Calculated properties

compound & space group & system & method & remark & electron affinity (EA) [eV] \\
\hline
BaSiO$_3$(10-1) surface & C2/c & outermost layer O, subsurface Ba, from the bulk band edges & DFT (r2SCAN) & - & 1.43 \\
Ni$_2$FeO$_5$B ludwigite(111) surface & - & outermost layer FeO (out of FeO$_2$B), subsurface O, OB (out of FeO$_2$B) and Ni$_2$O$_4$, from the bulk band edges & r2SCAN+U & - & 3.82 \\
PtOF$_2$(010) surface & Pca2$_1$ & outermost layer F, subsurface F and Pt, from the bulk band edges & r2SCAN+rVV10 & - & 8.27 \\
Ba3Bi2TeO9 & P-3c1 & (10-10) surface, ending in O over BaBi, from the bulk band edges & DFT (r2SCAN) & - & 1.69 \\
SnSr$_2$O$_4$(110) surface & P4$_2$/ncm & outermost layer SnSr2O4, subsurface O, from the bulk band edges & hybrid DFT (HSE06) & - & 1.06 \\
C8H12MgN2O8 & P21/c & (001) surface, ending in half a plane of O over H, 2 H, O, C, CHO, CH2N, MgC2O2, CH2N, CHO, C, O, 2 H, H, 2 O and H, from the bulk band edges & hybrid DFT (HSE06) & - & 2.14 \\
CuP$_{15}$(-111) surface & P-1 & outermost layer P, subsurface P, CuP, P, P and 6 P, from the bulk band edges & hybrid DFT (HSE06) & - & 3.74 \\
y-Y$_2$Si$_2$O$_7$(001) surface & - & outermost layer 2 O, subsurface Si, from the bulk band edges & DFT (r2SCAN) & - & 2.44 \\
Bi$_6$GeTe$_{10}$(0001) surface & R-3m & outermost layer Te, subsurface Bi, Te, Bi, Te, Te, Bi, Te and Ge, from the bulk band edges & hybrid DFT (HSE06) & - & 4.32 \\
ZnHgMg$_2$Se$_4$(110) surface & I-42m & outermost layer HgZnSe$_2$, subsurface Se, from the bulk band edges & r2SCAN+rVV10 & - & 4.77 \\
kesterite SnBeCu$_2$Se$_4$(103) surface & - & outermost layer Se, subsurface Be, from the bulk band edges & DFT (r2SCAN) & - & 5.00 \\
SrCaCu2As2 & P-3m1 & (0001) surface, ending in half a plane of Sr over CuAs, from the bulk band edges & hybrid DFT (HSE06) & The ionisation energy lies outside the usual range, so it may be wrong & 1.17 \\
ordered Mg$_{0.25}$Zn$_{0.75}$S(001) surface & I-42m & outermost layer half a layer of Zn, subsurface 2 S, from the bulk band edges & hybrid DFT (HSE06) & - & 2.89 \\
CsSbS$_2$(100) surface & P2$_1$/c & outermost layer Sb, subsurface S, from the bulk band edges & hybrid DFT (HSE06) & - & 2.46 \\
GaMgAgSe$_3$(010) surface & Cm & outermost layer GaMgAgSe3, subsurface GaMgAgSe3, from the bulk band edges & r2SCAN+rVV10 & - & 4.60 \\
stillwellite-type BaBAsO$_5$(10-10) surface & - & outermost layer O, subsurface O and BaAs, from the bulk band edges & hybrid DFT (HSE06) & - & 2.33 \\